Computed values

gaseous RuMe3, name: trimethylruthenium by r2SCAN-D4//ωB97X-D3(BJ) (remark: not checked against measurements) → vertical ionization energy 7.29 eV, adiabatic ionization energy 7.19 eV, vertical electron affinity 0.72 eV, adiabatic electron affinity 0.81 eV, anion vertical detachment energy 0.80 eV
wurtzite ZnO (space group P63mc), Fe on Zn's site, charge +1, 5 unpaired electrons, no free-carrier scattering, 1e20 defects/cm³ by HSE06 (partly with r2SCAN force constants) + T-matrix and Boltzmann transport (remark: the same calculation in r2SCAN missed its lab check on dopants that give free carriers; leaves out scattering by the defect's spin or reorientation) → mean phonon-defect scattering rate from the mass change alone (1.5 THz) 0.018 ns⁻¹, mean phonon-defect scattering rate from the mass change alone (2 THz) 0.062 ns⁻¹, mean phonon-defect scattering rate from the mass change alone (3 THz) 0.76 ns⁻¹, mean phonon-defect scattering rate from the mass change alone (4 THz) 1.8 ns⁻¹